Ca2AgAl4Si3 (P-4m2); r²SCAN; Im ε_inter at ħω = 3 eV 19; Im ε_inter at ħω = 5 eV 6.6
Ba₃O₉PuTi₂ (P3̄m1, no. 164); r²SCAN; magnitude of the Pu spin magnetic moment with spin-orbit coupling 3.31 Bohr magnetons
chalcopyrite BeP₂Si; r²SCAN; average QTAIM atomic volume of Be 2.3 Å3; average QTAIM atomic volume of Si 8.5 Å3; average QTAIM atomic volume of P 28.0 Å3
AgPd₃S₄ (P4₂/m, no. 84); r²SCAN; E_form -0.36 eV/atom
PbGeTe2 (R-3m); r2SCAN+rVV10; Te-site Vzz 0.017 ×10²¹ V/m²; asymmetry parameter of the electric field gradient at Te 0.00
C8H4N2 (Pmn21); r2SCAN+rVV10 shifted to the HSE06 gap; direct absorption onset at α = 1 μm⁻¹ 4.41 eV; calculated absorption threshold measured from the band-gap energy 0.12 eV; direct absorption onset at α = 10 μm⁻¹ 4.42 eV; α_direct at λ = 589 nm 0.00 per μm; η_max of an ideal 0.5 μm thick solar cell (direct transitions only) 0.0 %
C₂H₄NaO₆P (P2/c, no. 13); r2SCAN+rVV10; NN H–O separation 1.02 angstrom; NN H–C separation 1.09 angstrom; NN C–O separation 1.22 angstrom; NN P–O separation 1.50 angstrom; NN Na–O separation 2.30 angstrom
Rb2SnTe3O12 (R-3m); r²SCAN; Rb-site Vzz 0.044 ×10²¹ V/m²; asymmetry parameter of the electric field gradient at Rb 0.00; Rb quadrupolar coupling constant CQ (absolute value) 0.141 MHz; Rb NQR frequency ν_NQR (highest line) 0.070 MHz; Sn-site Vzz -1.36 ×10²¹ V/m²; asymmetry parameter of the electric field gradient at Sn 0.00